Computed values

1. Y₃Ag₃Al₈ (C2/m), point defect Si(Al) (5-fold site), 1-in-16 replacement: BEEF-vdW density of states within about 0.4 eV of the Fermi level 0.382 states/eV per atom
2. VTa₄NbC₆ (P3m1): AM05 density of states within about 0.4 eV of the Fermi level 0.363 states/eV per atom
3. Cr₅Ir (P4/mmm), point defect Au(Ir), 1-in-4 replacement: GGA-PBEsol density of states within about 0.4 eV of the Fermi level 1.039 states/eV per atom, spin polarisation near the Fermi level 6.40 %, net spin moment of the cell 3.911 μB, largest spin moment on one atom 0.596 μB
4. Pt₅Zn₆ (Immm), point defect Oᵢ (q = 0), cell size N_atoms = 33: optB88-vdW density of states within about 0.4 eV of the Fermi level 0.249 states/eV per atom
5. La₆P₅S (C2/m): HSE03 density of states within about 0.4 eV of the Fermi level 0.176 states/eV per atom
6. TiNH (P4/nmm): MS0 density of states within about 0.4 eV of the Fermi level 0.174 states/eV per atom
7. Hf₂TaS₅Te (P1), point defect N(S) (site 2 of 5), 1-in-20 replacement: r2SCAN+rVV10 (remark: doubtful: the cells may differ in a second way, such as a distortion that only some of them made, so their differences needn't come from the stated change) density of states within about 0.4 eV of the Fermi level 0.195 states/eV per atom
8. CsCl-type RhIn (Pm3̄m): MS-PBEl density of states within about 0.4 eV of the Fermi level 0.505 states/eV per atom